When Re<sub>3</sub>N [P-6m2] ((0001)-oriented single crystal, current in the (0001) plane at 90° to [11-20], completely diffuse boundary scattering at the surfaces) is calculated with r²SCAN + a Boltzmann size-effect model (remark: not checked against measurements; its bulk resistivity comes from a calculation that missed its lab check), the square-wire resistivity at 295 K (5 nm wide) is 34.0 μΩ cm, the square-wire resistivity at 295 K (10 nm wide) is 25.1 μΩ cm and the square-wire resistivity at 295 K (20 nm wide) is 20.7 μΩ cm.
When CsCl-type MgRh [Pm-3m] (averaged over orientations, single crystal with fully diffuse surfaces) is calculated with r²SCAN + a Boltzmann size-effect model (remark: not checked against measurements; its bulk resistivity comes from a calculation that missed its lab check), the square-wire resistivity at 295 K (5 nm wide) is 19.4 μΩ cm, the square-wire resistivity at 295 K (10 nm wide) is 11.8 μΩ cm, the square-wire resistivity at 295 K (20 nm wide) is 7.92 μΩ cm and the square-wire resistivity at 295 K (50 nm wide) is 5.59 μΩ cm.
We ran r²SCAN + a Boltzmann size-effect model on Cu3Au-type Cu<sub>3</sub>Pd ((001)-oriented single crystal, current in the (001) plane at 90° to [100], completely diffuse boundary scattering at the surfaces) (remark: not checked against measurements; its bulk resistivity comes from a calculation that missed its lab check) and found that its square-wire resistivity at 295 K (5 nm wide) is 19.0 μΩ cm, its square-wire resistivity at 295 K (10 nm wide) is 10.8 μΩ cm and its square-wire resistivity at 295 K (20 nm wide) is 6.66 μΩ cm.
We ran RPBE + a Boltzmann size-effect model on LuIr3B2 [P6/mmm] ((10-11) top surface, current along [-12-10], single crystal with fully diffuse surfaces) (remark: not checked against measurements; its bulk resistivity comes from a calculation that missed its lab check; the phonons aren't converged; the lattice has imaginary phonons at 295 K in one or more functionals) and found that its square-wire resistivity at 295 K (5 nm wide) is 185 μΩ cm, its square-wire resistivity at 295 K (10 nm wide) is 149 μΩ cm and its square-wire resistivity at 295 K (20 nm wide) is 132 μΩ cm.
We ran r²SCAN + a Boltzmann size-effect model on Ti<sub>3</sub>B<sub>4</sub> [Immm] ((111)-oriented single crystal, current in the (111) plane at 90° to [1-10], completely diffuse boundary scattering at the surfaces) (remark: not checked against measurements; its bulk resistivity comes from a calculation that missed its lab check) and found that its square-wire resistivity at 295 K (5 nm wide) is 67.0 μΩ cm, its square-wire resistivity at 295 K (10 nm wide) is 43.2 μΩ cm and its square-wire resistivity at 295 K (20 nm wide) is 30.9 μΩ cm.
When Li [Im-3m] ((001)-oriented single crystal, current in the (001) plane at 90° to [100], completely diffuse boundary scattering at the surfaces) is calculated with r²SCAN + a Boltzmann size-effect model (remark: not checked against measurements), the square-wire resistivity at 295 K (5 nm wide) is 24.6 μΩ cm, the square-wire resistivity at 295 K (10 nm wide) is 16.8 μΩ cm and the square-wire resistivity at 295 K (20 nm wide) is 13.1 μΩ cm.
When beta1-ZnNi (single-crystalline, (111) top surface, I ∥ [1-10], specularity parameter p = 0 at all surfaces) is calculated with r²SCAN + a Boltzmann size-effect model (remark: not checked against measurements; its bulk resistivity comes from a calculation that missed its lab check), the square-wire resistivity at 295 K (5 nm wide) is 37.3 μΩ cm, the square-wire resistivity at 295 K (10 nm wide) is 20.9 μΩ cm and the square-wire resistivity at 295 K (20 nm wide) is 12.6 μΩ cm.
When CuMg<sub>2</sub> [Fddd] (top surface (101), transport within that plane at right angles to [010], monocrystalline, completely diffuse boundary scattering, a shortest and c longest lattice parameter) is calculated with r²SCAN + a Boltzmann size-effect model (remark: not checked against measurements; its bulk resistivity comes from a calculation that missed its lab check), the square-wire resistivity at 295 K (5 nm wide) is 45.3 μΩ cm, the square-wire resistivity at 295 K (10 nm wide) is 26.3 μΩ cm and the square-wire resistivity at 295 K (20 nm wide) is 16.5 μΩ cm.
When Heusler AlScPd<sub>2</sub> [Fm-3m] ((001)-oriented single crystal, current in the (001) plane at 90° to [110], completely diffuse boundary scattering at the surfaces) is calculated with r²SCAN + a Boltzmann size-effect model (remark: not checked against measurements; its bulk resistivity comes from a calculation that missed its lab check; the lattice has imaginary phonons at 295 K in one or more functionals), the square-wire resistivity at 295 K (5 nm wide) is 44.0 μΩ cm, the square-wire resistivity at 295 K (10 nm wide) is 31.9 μΩ cm and the square-wire resistivity at 295 K (20 nm wide) is 26.1 μΩ cm.
We ran r²SCAN + a Boltzmann size-effect model on GaCu<sub>2</sub>Sr [R-3m] (single-crystalline, (0001) top surface, I ∥ [11-20], specularity parameter p = 0 at all surfaces) (remark: not checked against measurements; its bulk resistivity comes from a calculation that missed its lab check) and found that its square-wire resistivity at 295 K (5 nm wide) is 24.7 μΩ cm, its square-wire resistivity at 295 K (10 nm wide) is 17.0 μΩ cm and its square-wire resistivity at 295 K (20 nm wide) is 13.2 μΩ cm.
When CuPt<sub>7</sub> [Fm-3m] (single-crystalline, (110) top surface, I ∥ [1-10], specularity parameter p = 0 at all surfaces) is calculated with r²SCAN + a Boltzmann size-effect model (remark: not checked against measurements; its bulk resistivity comes from a calculation that missed its lab check), the square-wire resistivity at 295 K (5 nm wide) is 17.7 μΩ cm, the square-wire resistivity at 295 K (10 nm wide) is 14.1 μΩ cm and the square-wire resistivity at 295 K (20 nm wide) is 12.0 μΩ cm.
When Ag<sub>2</sub>CaGe<sub>2</sub> [I4/mmm] (single-crystalline, (101) top surface, I ∥ [010], specularity parameter p = 0 at all surfaces) is calculated with r²SCAN + a Boltzmann size-effect model (remark: not checked against measurements; its bulk resistivity comes from a calculation that missed its lab check), the square-wire resistivity at 295 K (5 nm wide) is 50.9 μΩ cm, the square-wire resistivity at 295 K (10 nm wide) is 32.2 μΩ cm and the square-wire resistivity at 295 K (20 nm wide) is 22.7 μΩ cm.
We ran PBEsol + a Boltzmann size-effect model on RuHfP [P-62m] ((10-10)-oriented single crystal, current in the (10-10) plane at 90° to [0001], completely diffuse boundary scattering at the surfaces) (remark: not checked against measurements; its bulk resistivity comes from a calculation that missed its lab check; the lattice has imaginary phonons at 295 K in one or more functionals; the mean free path is too short for Boltzmann transport to be reliable) and found that its square-wire resistivity at 295 K (5 nm wide) is 503 μΩ cm, its square-wire resistivity at 295 K (10 nm wide) is 462 μΩ cm and its square-wire resistivity at 295 K (20 nm wide) is 442 μΩ cm.
We ran r²SCAN + a Boltzmann size-effect model on Cu<sub>4</sub>MgY [F-43m] ((001)-oriented single crystal, current in the (001) plane at 90° to [110], completely diffuse boundary scattering at the surfaces) (remark: not checked against measurements; its bulk resistivity comes from a calculation that missed its lab check) and found that its square-wire resistivity at 295 K (5 nm wide) is 37.3 μΩ cm, its square-wire resistivity at 295 K (10 nm wide) is 25.1 μΩ cm and its square-wire resistivity at 295 K (20 nm wide) is 19.1 μΩ cm.
We ran r²SCAN + a Boltzmann size-effect model on C49-TiSi<sub>2</sub> ((010)-oriented single crystal, current in the (010) plane at 90° to [100], completely diffuse boundary scattering at the surfaces) (remark: not checked against measurements; its bulk resistivity comes from a calculation that missed its lab check) and found that its square-wire resistivity at 295 K (5 nm wide) is 42.3 μΩ cm, its square-wire resistivity at 295 K (10 nm wide) is 27.5 μΩ cm and its square-wire resistivity at 295 K (20 nm wide) is 20.0 μΩ cm.
We ran r²SCAN + SOC + a Boltzmann size-effect model on Rh<sub>2</sub>YSi<sub>2</sub> [I4/mmm] (orientation-averaged, single crystal, diffuse surface scattering (p = 0)) (remark: not checked against measurements; its bulk resistivity comes from a calculation that missed its lab check) and found that its square-wire resistivity at 295 K (5 nm wide) is 57.3 μΩ cm, its square-wire resistivity at 295 K (10 nm wide) is 39.4 μΩ cm, its square-wire resistivity at 295 K (20 nm wide) is 30.1 μΩ cm and its square-wire resistivity at 295 K (50 nm wide) is 24.6 μΩ cm.
When Mo<sub>3</sub>Al<sub>8</sub> [C2/m] (single-crystalline, (101) top surface, I ∥ [010], specularity parameter p = 0 at all surfaces) is calculated with r²SCAN + a Boltzmann size-effect model (remark: not checked against measurements; its bulk resistivity comes from a calculation that missed its lab check; it has a gap in HSE06, so may be no metal), the square-wire resistivity at 295 K (5 nm wide) is 2140 μΩ cm, the square-wire resistivity at 295 K (10 nm wide) is 1350 μΩ cm and the square-wire resistivity at 295 K (20 nm wide) is 902 μΩ cm.
We ran r²SCAN + a Boltzmann size-effect model on Ti3AlC2 [P63/mmc] ((0001) top surface, current in that plane and perpendicular to [11-20], single crystal with fully diffuse surfaces) (remark: not checked against measurements; its bulk resistivity comes from a calculation that missed its lab check) and found that its square-wire resistivity at 295 K (5 nm wide) is 29.6 μΩ cm, its square-wire resistivity at 295 K (10 nm wide) is 21.3 μΩ cm and its square-wire resistivity at 295 K (20 nm wide) is 16.8 μΩ cm.
We ran r²SCAN + a Boltzmann size-effect model on CoMo<sub>2</sub>B<sub>2</sub> [Immm] ((001)-oriented single crystal, current in the (001) plane at 90° to [100], completely diffuse boundary scattering at the surfaces) (remark: not checked against measurements; its bulk resistivity comes from a calculation that missed its lab check) and found that its square-wire resistivity at 295 K (5 nm wide) is 29.7 μΩ cm, its square-wire resistivity at 295 K (10 nm wide) is 22.5 μΩ cm and its square-wire resistivity at 295 K (20 nm wide) is 19.0 μΩ cm.
When In<sub>2</sub>RhLi [Fm-3m] ((110)-oriented single crystal, current in the (110) plane at 90° to [1-10], completely diffuse boundary scattering at the surfaces) is calculated with r²SCAN + a Boltzmann size-effect model (remark: not checked against measurements; its bulk resistivity comes from a calculation that missed its lab check), the square-wire resistivity at 295 K (5 nm wide) is 27.8 μΩ cm, the square-wire resistivity at 295 K (10 nm wide) is 18.3 μΩ cm and the square-wire resistivity at 295 K (20 nm wide) is 13.3 μΩ cm.
We ran r²SCAN + a Boltzmann size-effect model on RhB [P63/mmc] ((11-20) top surface, current along [0001], single crystal with fully diffuse surfaces) (remark: not checked against measurements; its bulk resistivity comes from a calculation that missed its lab check) and found that its square-wire resistivity at 295 K (5 nm wide) is 23.9 μΩ cm, its square-wire resistivity at 295 K (10 nm wide) is 15.1 μΩ cm and its square-wire resistivity at 295 K (20 nm wide) is 10.4 μΩ cm.
When Ni<sub>4</sub>LuB [P6/mmm] (single-crystalline, (0001) top surface, I ∥ [11-20], specularity parameter p = 0 at all surfaces) is calculated with r²SCAN + a Boltzmann size-effect model (remark: not checked against measurements; its bulk resistivity comes from a calculation that missed its lab check), the square-wire resistivity at 295 K (5 nm wide) is 61.0 μΩ cm, the square-wire resistivity at 295 K (10 nm wide) is 44.1 μΩ cm and the square-wire resistivity at 295 K (20 nm wide) is 35.2 μΩ cm.
We ran r²SCAN + a Boltzmann size-effect model on Pd2In3 [P-3m1] ((10-10) top surface, current along [-12-10], single crystal with fully diffuse surfaces) (remark: not checked against measurements; its bulk resistivity comes from a calculation that missed its lab check) and found that its square-wire resistivity at 295 K (5 nm wide) is 32.7 μΩ cm, its square-wire resistivity at 295 K (10 nm wide) is 20.1 μΩ cm and its square-wire resistivity at 295 K (20 nm wide) is 13.7 μΩ cm.
When beta′-ZnAg [Pm-3m] (orientation-averaged, single crystal, diffuse surface scattering (p = 0)) is calculated with PBEsol + a Boltzmann size-effect model (remark: not checked against measurements; its bulk resistivity comes from a calculation that missed its lab check), the square-wire resistivity at 295 K (5 nm wide) is 20.9 μΩ cm, the square-wire resistivity at 295 K (10 nm wide) is 13.0 μΩ cm, the square-wire resistivity at 295 K (20 nm wide) is 8.99 μΩ cm and the square-wire resistivity at 295 K (50 nm wide) is 6.62 μΩ cm.
When CaRh2Ge2 [I4/mmm] (averaged over orientations, single crystal with fully diffuse surfaces) is calculated with RPBE + a Boltzmann size-effect model (remark: not checked against measurements; its bulk resistivity comes from a calculation that missed its lab check), the square-wire resistivity at 295 K (5 nm wide) is 54.0 μΩ cm, the square-wire resistivity at 295 K (10 nm wide) is 34.8 μΩ cm, the square-wire resistivity at 295 K (20 nm wide) is 24.9 μΩ cm and the square-wire resistivity at 295 K (50 nm wide) is 19.2 μΩ cm.
When antifluorite Ir<sub>2</sub>P (orientation-averaged, single crystal, diffuse surface scattering (p = 0)) is calculated with PBEsol + a Boltzmann size-effect model (remark: not checked against measurements; its bulk resistivity comes from a calculation that missed its lab check; the lattice has imaginary phonons at 295 K in one or more functionals), the square-wire resistivity at 295 K (5 nm wide) is 22.2 μΩ cm, the square-wire resistivity at 295 K (10 nm wide) is 13.2 μΩ cm, the square-wire resistivity at 295 K (20 nm wide) is 8.62 μΩ cm and the square-wire resistivity at 295 K (50 nm wide) is 5.85 μΩ cm.
When Pd<sub>5</sub>Sr [P6/mmm] (single-crystalline, (0001) top surface, I ∥ [11-20], specularity parameter p = 0 at all surfaces) is calculated with r²SCAN + a Boltzmann size-effect model (remark: not checked against measurements; its bulk resistivity comes from a calculation that missed its lab check), the square-wire resistivity at 295 K (5 nm wide) is 45.3 μΩ cm, the square-wire resistivity at 295 K (10 nm wide) is 33.6 μΩ cm and the square-wire resistivity at 295 K (20 nm wide) is 27.6 μΩ cm.
When cubic ZrP (orientation-averaged, single crystal, diffuse surface scattering (p = 0)) is calculated with r²SCAN + SOC + a Boltzmann size-effect model (remark: not checked against measurements; its bulk resistivity comes from a calculation that missed its lab check), the square-wire resistivity at 295 K (5 nm wide) is 46.6 μΩ cm, the square-wire resistivity at 295 K (10 nm wide) is 36.6 μΩ cm, the square-wire resistivity at 295 K (20 nm wide) is 32.0 μΩ cm and the square-wire resistivity at 295 K (50 nm wide) is 29.4 μΩ cm.
When D022 HfAl<sub>3</sub> ((111)-oriented D0_22 single crystal, current in the (111) plane at 90° to [1-10], completely diffuse boundary scattering at the surfaces) is calculated with r²SCAN + a Boltzmann size-effect model (remark: not checked against measurements; its bulk resistivity comes from a calculation that missed its lab check), the square-wire resistivity at 295 K (5 nm wide) is 40.1 μΩ cm, the square-wire resistivity at 295 K (10 nm wide) is 24.9 μΩ cm and the square-wire resistivity at 295 K (20 nm wide) is 17.2 μΩ cm.
We ran r²SCAN + a Boltzmann size-effect model on L12 ScGa3 [Pm-3m] ((110) top surface, current in that plane and perpendicular to [001], single crystal with fully diffuse surfaces) (remark: not checked against measurements; its bulk resistivity comes from a calculation that missed its lab check) and found that its square-wire resistivity at 295 K (5 nm wide) is 28.8 μΩ cm, its square-wire resistivity at 295 K (10 nm wide) is 20.8 μΩ cm and its square-wire resistivity at 295 K (20 nm wide) is 16.6 μΩ cm.
When hcp Ca (orientation-averaged, single crystal, diffuse surface scattering (p = 0)) is calculated with PBEsol + a Boltzmann size-effect model (remark: not checked against measurements), the square-wire resistivity at 295 K (5 nm wide) is 54.4 μΩ cm, the square-wire resistivity at 295 K (10 nm wide) is 31.8 μΩ cm, the square-wire resistivity at 295 K (20 nm wide) is 20.1 μΩ cm and the square-wire resistivity at 295 K (50 nm wide) is 13.0 μΩ cm.
We ran r²SCAN + a Boltzmann size-effect model on hcp Ru (orientation-averaged, single crystal, diffuse surface scattering (p = 0)) (remark: not checked against measurements) and found that its square-wire resistivity at 295 K (5 nm wide) is 16.2 μΩ cm, its square-wire resistivity at 295 K (10 nm wide) is 11.3 μΩ cm, its square-wire resistivity at 295 K (20 nm wide) is 8.82 μΩ cm and its square-wire resistivity at 295 K (50 nm wide) is 7.35 μΩ cm.